DFT results

We ran r2SCAN+rVV10 on the etch step (*Si)3SiF + MeOH(g) → (*Si)3Si(OCH3) + HF(g) (MeOH replacing F) on F-terminated Si(111) (one F per surface Si atom) (A_cell = 1.15 nm²) (remark: its k-points omit Γ, so the gap may be too wide) and found that its E_LUMO − E_vac of the slab (after the step, any gaseous product desorbed) is -5.02 eV.